| Compound | System | Functional | Force on Ta at 185.53 fs (positive back toward the surface) [eV/Å] | Force on Ta at 233.53 fs (positive back toward the surface) [eV/Å] | Force on Ta at 293.53 fs (positive back toward the surface) [eV/Å] |
|---|---|---|---|---|---|
| uncovered Ta(100) substrate | recoil ejection of Ta from the surface, 0.87 nm² cell at 0 K, one run after an energy transfer of 9.841 eV knocks the outermost Ta outward along the normal, initially 9 Ta–Ta bonds to the surface | r2SCAN molecular dynamics | 0.71 | 0.37 | 0.29 |